1. an O vacancy holding one H in amorphous InGaZnO4 of low density (5.24 g/cm³): HISS (remark: a learned potential made the glass; not checked against measurements) standard deviation over sites of the lowest single-hop barrier, charge +1, from H on metal to a hydroxyl 0.36 eV
2. interstitial O in amorphous In-Ga oxide (In:Ga = 3:1): HSE06 (relaxed in HSE06) (remark: a learned potential made the glass; not checked against measurements; it may sooner change its charge at most sites; a lower hop is often missed) standard deviation over sites of the lowest single-hop barrier (charge 0, the O-O bond passes to another pair of O) 0.14 eV
3. H_i defect in amorphous In-Mg oxide, cation ratio In:Mg = 5:1: HISS (remark: a learned potential made the glass; not checked against measurements; in r2SCAN it would probably ionise first at some sites) σ(E$_{a}$,min) over sites for a single metal-to-metal H hop, q = -1 0.50 eV
4. F on O's site in amorphous In-Ga-Zn oxide (In:Ga:Zn = 1:3:2): HSE06 (relaxed in HSE06) (remark: a learned potential made the glass; not checked against measurements; a lower hop is often missed; one hop doesn't show how mobile it is; the sites that gave a value needn't be typical) σ over sites of the minimum single-hop migration barrier, F at q = +1 0.45 eV
5. oxygen vacancy in amorphous mixed In–Ge oxide, metal ratio In:Ge = 5:1: HSE06 (relaxed in HSE06) (remark: a learned potential made the glass; not checked against measurements) standard deviation over sites of the lowest single-hop vacancy migration barrier, charge +2 0.31 eV
6. O_i in a-In-Ga-Zn-O (In:Ga:Zn = 4:2:3): DFT-r2SCAN (remark: a learned potential made the glass; not checked against measurements; it may sooner change its charge at most sites; a lower hop is often missed) standard deviation over sites of the lowest single-hop barrier (charge 0, the O-O bond passes to another pair of O) 0.21 eV
7. Cl_i defect in amorphous In-Zn oxide, cation ratio In:Zn = 1:1: HSE06 (relaxed in HSE06) (remark: a learned potential made the glass; not checked against measurements; a lower hop is often missed; one hop doesn't show how mobile it is) σ over sites of the minimum single-hop migration barrier, Cl at q = -1 0.69 eV
8. H_i defect in amorphous In-Sn oxide, cation ratio In:Sn = 5:1: HSE06 (relaxed in HSE06) (remark: a learned potential made the glass; not checked against measurements) SD over sites of the lowest one-hop proton transfer barrier to another O, charge state +1 0.17 eV
9. substitutional hydrogen on an oxygen site, H_O, in amorphous indium hafnium zinc oxide (In:Hf:Zn = 3:1:2): DD-PBE0 (remark: a learned potential made the glass; not checked against measurements) standard deviation over sites of the lowest single-hop barrier, charge +1, from H on metal to a hydroxyl 0.29 eV, σ(E$_{a}$,min) over sites for a single metal-to-metal H hop, q = +1 0.52 eV
10. O_i in a-In-Ga-Zn-O (In:Ga:Zn = 1:2:1): HSE06 (relaxed in HSE06) (remark: a learned potential made the glass; not checked against measurements; it may sooner change its charge at most sites; a lower hop is often missed) standard deviation over sites of the lowest single-hop barrier (charge 0, the O-O bond passes to another pair of O) 0.26 eV